With r2SCAN+rVV10, we obtain for MnFeSe2 (P-4m2, tetragonal) an electron effective mass of 2.10 m₀. With r2SCAN+rVV10, we obtain for C14H14N2O4Zn (P-1, triclinic) a computed energy band gap of 2.5 eV. Calculations on CH3LaO7S (P4_3, tetragonal) with r2SCAN+rVV10 yield a 5d orbital population per La atom (occupied states) of 1.1, a centre of gravity of the occupied La 5d states with respect to the top of the valence band of -3.78 eV, a 4f orbital population per La atom (occupied states) of 0.2, a centre of gravity of the occupied La 4f states with respect to the top of the valence band of -2.40 eV, a 1s orbital population per H atom (occupied states) of 0.5 and a centre of gravity of the occupied H 1s states with respect to the top of the valence band of -5.99 eV. Calculations on Zr2Ni3PtSi4 (P-4m2, tetragonal) with DFT-r2SCAN yield a Re(ε) at 633 nm of 11 and an Im(ε) at 633 nm of 20. With DFT-r2SCAN, we obtain for SrGaGe (Imm2, orthorhombic) a main component Vzz of the EFG tensor at Ga of -0.45 ×10²¹ V/m², an asymmetry parameter η of the Ga EFG tensor of 0.14, an abs(CQ) for Ga of 1.85 MHz, a frequency of the uppermost Ga NQR line of 0.926 MHz, a main component Vzz of the EFG tensor at Ge of -5.59 ×10²¹ V/m² and an asymmetry parameter η of the Ge EFG tensor of 0.03. Calculations on ZrCuZn (P-62m) with DFT-r2SCAN yield a DOS at EF of 0.70 per eV per atom. Calculations on RbSb(AsO4)2 (P-3, trigonal) with DFT-r2SCAN yield a rigidity modulus of 22.9 GPa, a Young modulus of 53.5 GPa, a Poisson's ratio ν of 0.17, a ρ_calc of 4.18 g/cm^3, a bulk modulus of elasticity of 23.4 GPa and a universal anisotropy factor AU of 1.5. Calculations on SrMg6Al2 (P4/mmm, tetragonal) with DFT-r2SCAN yield a B0 of 40 GPa. With DFT-r2SCAN, we obtain for Pb2Pa2S7 (Imm2, orthorhombic) an energy above hull (E_hull) of 26 meV/atom, an E_coh of 4.89 eV per atom, a ρ_calc of 7.16 g/cm^3 and a spin-orbit-corrected formation energy per atom of -1.307 eV per atom. Calculations on SrPd3P (Cm, monoclinic) with DFT-r2SCAN yield a plasma frequency of 2.99 eV, an rms electron group velocity at EF of 4.79 ×10⁵ m/s, a bulk resistivity × electron mean free path of 28.3 ×10⁻¹⁶ Ω m², a smallest intraband plasma frequency of 2.57 eV, a plasma frequency along the direction where it is highest of 3.22 eV and a ρλ along the most favorable axis of 23.6 ×10⁻¹⁶ Ω m². With DFT-r2SCAN, we obtain for CaYRh4Ge4 (P4/mmm, tetragonal) a plasma frequency of 3.92 eV, an rms electron group velocity at EF of 5.04 ×10⁵ m/s, a bulk resistivity × electron mean free path of 17.7 ×10⁻¹⁶ Ω m², a smallest intraband plasma frequency of 3.50 eV, a plasma frequency along the direction where it is highest of 4.66 eV and a ρλ along the most favorable axis of 14.7 ×10⁻¹⁶ Ω m². Calculations on UP2S7 (Fddd, orthorhombic) with r2SCAN+rVV10 yield a B0 of 18 GPa. With r2SCAN+rVV10, we obtain for BaNpS3 (Pnma) a 5p orbital population per Ba atom (occupied states) of 6.0, a centre of gravity of the occupied Ba 5p states with respect to the top of the valence band of -12.48 eV, a 6d orbital population per Np atom (occupied states) of 2.4, a 5f orbital population per Np atom (occupied states) of 3.9, a centre of gravity of the occupied Np 5f states with respect to the top of the valence band of -0.93 eV and a 3p orbital population per S atom (occupied states) of 4.7. Calculations on Ca3Zn2P4 (C2/m) with DFT-r2SCAN yield an αs (opaque sample) of 68 %, a luminous transmittance T_lum for a 10 nm thin film of 54 %, a spectral extent of optical hyperbolicity of 0.00 eV and a ⟨ε2^inter⟩ (800–2500 nm) of 0.66. Calculations on RbTaTe3 (P6_3/mmc, hexagonal) with r2SCAN+rVV10 yield a reflectance at 450 nm of 23 %, a reflectance at 550 nm of 28 %, a reflectance at 633 nm of 40 % and a reflectance at 650 nm of 41 %. With DFT-r2SCAN, we obtain for LaMoO4F (C2/m) an elastic constant C11 of 94.3 GPa, an elastic constant C12 of 29.3 GPa, an elastic constant C13 of 61.0 GPa, an elastic constant C22 of 133 GPa, an elastic constant C23 of 26.8 GPa and an elastic constant C33 of 112 GPa. Calculations on YMgSn (Pnma, orthorhombic) with DFT-r2SCAN yield a 4d-projected local density of states at the Fermi level per eV per yttrium atom of 0.99, a 5s-projected local density of states at the Fermi level per eV per tin atom of 0.011 and a 5p-projected local density of states at the Fermi level per eV per tin atom of 0.12. Calculations on Fe15ZnAl4 (P4/mmm) with DFT-r2SCAN yield a 3d-projected local density of states at the Fermi level per eV per iron atom of 0.42, a 3d-projected local density of states at the Fermi level per eV per zinc atom of 0.013 and a 3p-projected local density of states at the Fermi level per eV per aluminum atom of 0.26. With DFT-r2SCAN, we obtain for AgSe (C2/m, monoclinic) a NN Ag–Se separation of 2.57 Å. Calculations on C7NBrF4 (Pna2_1, orthorhombic) with r2SCAN+rVV10 yield an energy above hull (E_hull) of 343 meV/atom, an E_coh of 5.35 eV per atom and a ρ_calc of 2.40 g/cm^3. With r2SCAN+rVV10, we obtain for Cs2NaTl3Br6 (C2/m, monoclinic) a Bader volume averaged over Cs sites of 38.8 Å^3, a Bader volume averaged over Na sites of 10.6 Å^3, a Bader volume averaged over Tl sites of 34.6 Å^3 and a Bader volume averaged over Br sites of 42.7 Å^3. Calculations on SmNiGe2 (Cmcm, orthorhombic) with DFT-r2SCAN yield an interband ε2 at 0.5 eV of 47, an interband ε2 at 0.75 eV of 28, an interband ε2 at 1 eV of 20, an interband ε2 at 1.25 eV of 20, an interband ε2 at 1.5 eV of 19 and an interband ε2 at 2 eV of 16. Calculations on Pt2InAl (Pmmm, orthorhombic) with DFT-r2SCAN yield a worst-axis ρ0λ of 18.0 ×10⁻¹⁶ Ω m². With DFT-r2SCAN, we obtain for Zr4InGa (P4/mcc, tetragonal) a plasma frequency of 3.51 eV, an rms electron group velocity at EF of 3.45 ×10⁵ m/s, a bulk resistivity × electron mean free path of 14.8 ×10⁻¹⁶ Ω m², a smallest intraband plasma frequency of 3.03 eV, a plasma frequency along the direction where it is highest of 4.32 eV and a ρλ along the most favorable axis of 10.8 ×10⁻¹⁶ Ω m².